Task: estimate the LDA result for F substituting for C in Si7C (P-43m) (1 in 4).
Answer: mean density of states in a window of roughly ±0.4 eV centred on EF 0.181 states/eV per atom

Q: What does GGA-PBEsol give for intermetallic NaLi6Sc(10-10) surface (R-3m, no. 166) (4.3 Å film)?
A: The electron work function is 2.82 eV.

Q: What does r²SCAN give for a neutral sulfur-site vacancy (VS) in tantalum tin sulfide (TaSnS2) (P6_3/mmc, no. 194) (32-atom cell, from the pure elements) (remark: doubtful: it includes the strain energy of another functional's geometry)?
A: The ΔEf is 3.49 eV.

Task: estimate the MACE-MPA-0 (machine-learned potential) result for neutral interstitial hydrogen (H_{i}) in fluorite-type strontium chloride (24-atom cell, Sr-rich).
Answer: ΔEf 2.31 eV